* monoclinic In₂GaSe₃ (#8): HSE06@PBE calculated band gap Eg 0.9 eV
* tetragonal InTe (#140), substitutional Pb on the In site (Pb_In) (4-fold site), 1/16 substitution: LDA (remark: doubtful: the moment doesn't fit the electron count, so bands are partly filled on this k-mesh) total spin moment ms of the cell 0.746 Bohr magnetons, largest local magnetic moment (spin contribution) 0.134 Bohr magnetons
* cubic LuGa₃ (#221), neutral interstitial Ga (Gaᵢ), supercell size: 32 atoms, chemical potential limit: Lu-rich: MACE-MPA-0 (machine-learned potential) formation energy E_f 1.5 eV
* orthorhombic ordered Hf₀.₂₅Ti₀.₇₅N (#65): revPBE ΔEf -1.8 eV/atom
* tetragonal ordered In₀.₅Ga₀.₅Bi(001) surface (#115), thickness t = 14.3 Å: PBEsol specific surface energy 0.3 J/m^2
* orthorhombic In₂BAs₃(100) surface (#44), thickness t = 5.9 Å: PW91 electron affinity χ 4.4 eV
* trigonal ordered Si₀.₀₆₂₅Ge₀.₉₃₇₅ (#156), neutral antisite Si on the Ge sublattice (Si_Ge) (site 4 of 15), cell size N_atoms = 48: GFN1-xTB (tight binding) calculated occupied-unoccupied gap 0.000 eV
* BaSrTi2O6 (Cm), K substituting for Ba, 1 in 4: PBE (remark: doubtful) total spin moment ms of the cell 0.415 Bohr magnetons, largest local magnetic moment (spin contribution) 0.032 Bohr magnetons
* tetragonal ordered AlSb₀.₅P₀.₅ (#115): PBE mixing energy relative to AlP and AlSb in the F4̄3m structure 74.44 meV atom⁻¹
* ScInAlN3 (P3m1), (11-20) surface, 9.4 Å film: rev-vdW-DF2 electron affinity χ 4.1 eV
* monoclinic SiO₂ (#15), substitutional N on the O site (N_O) (site 3 of 3), 4.17% N substitution: PBEsol total spin moment ms of the cell 1 Bohr magnetons, largest local magnetic moment (spin contribution) 0.529 Bohr magnetons
* monoclinic GeSi₂N₄ (#6), neutral N vacancy (V_N) (site 1 of 8), cell size N_atoms = 28: LDA mean radial displacement of the defect's first coordination shell (positive outward) -0.109 Å, maximum host-atom displacement 0.429 Å
* Na2LiNi3O6 (P-1), (001) surface, 18.6 Å film: PBEsol specific surface energy 0.5 J/m^2
* MoS₂, two-dimensional crystal, biaxial strain ε∥ = +1.2%: revTPSS valence band maximum below the vacuum level 5.9 eV
* tetragonal Sr₂TiRuO₆ (#123), substitutional N on the O site (N_O) (next to 2 Ru), 1/24 substitution: r2SCAN substitution energy 2.2 eV
* Cu3TeS3Cl (Cm), neutral Te vacancy, under +0.5% of biaxial strain in the (11-20) plane, 32-atom cell: PBE mean radial displacement of the defect's first coordination shell (positive outward) -0.181 Å, maximum host-atom displacement 0.429 Å
* rutile TiO₂(110) surface (#136), thickness t = 9.6 Å: PBEsol calculated minimum direct band gap 1.445 eV; vs experiment: bulk TiO2 (rutile, P42/mnm): smallest direct gap 3.2 eV
* AlB2N3 (Cm), (010) surface, 4.0 Å film: PBE mean nearest-neighbour distance 1.549 Å, distance between the top and bottom atomic planes of the slab 2.803 Å, shortest interatomic distance d_min 1.441 Å
* cubic ordered Cd₀.₂₅Hg₀.₇₅Te (#215): Stillinger-Weber (force field) mean atomic volume 34 A^3/atom
* orthorhombic SrAg₂(110) surface (#74), thickness t = 8.0 Å: r2SCAN density of states N(E) averaged over approximately EF ± 0.2 eV 0.469 states/eV per atom
* tetragonal CoAgAl (#107): PBE (remark: doubtful) density of states N(E) averaged over approximately EF ± 0.2 eV 0.486 states/eV per atom
* thenardite (Na₂SO₄) (#70), (010)-oriented surface, thickness t = 9.5 Å: WC electron affinity χ 1.3 eV
* zincblende AlAs(110) surface, thickness t = 18.1 Å: PBEsol (remark: doubtful: it includes the strain energy of another functional's geometry) specific surface energy 0.8 J/m^2
* InGaSb2 (P-4m2): r2SCAN lattice parameter along the a axis 4.493 Å, c lattice constant 12.67 Å